Computed values

DFT (r2SCAN) run on InGaCuO4 (R3m) finished: density of states within about 0.2 eV of the Fermi level = 0.115 states/eV per atom, spin polarisation near the Fermi level = -93.12 %, largest spin moment on one atom = 0.686 μB
PBE0@PBE run on Al4Ga2AsPSb4 (P3m1), -2.4% (0001) biaxial strain finished: theoretical band gap = 1.4 eV
HSE06@PBE run on PbRbCl3 (Pm-3m), P = 2 GPa finished: theoretical smallest direct gap = 1.768 eV
DFT (PBE) run on MoS3, atomically thin sheet, uniaxial strain εxx = +1.5%, x ∥ shortest lattice vector (remark: doubtful: the cells may differ in a second way, such as a distortion that only some of them made, so their differences needn't come from the stated change) finished: electron effective mass = 1.82 electron masses
DFT (PBE) run on Lu2CdSe4 (Fd-3m), +1% biaxial strain in the (110) plane finished: electron effective mass = 0.13 electron masses
PBE+U run on NiFe2Rb5O6 (I-42d) finished: largest spin moment on one atom = 3.580 μB
CHGNet 0.3.0 (machine-learned potential) run on antiperovskite AlGd3C, -0.5% (001) biaxial strain finished: volume = 24 Å³ per atom
DFT-LDA run on Co2OSeI2 (P4mm) finished: density of states within about 0.2 eV of the Fermi level = 0.944 states/eV per atom, spin polarisation near the Fermi level = -48.96 %, largest spin moment on one atom = 1.033 μB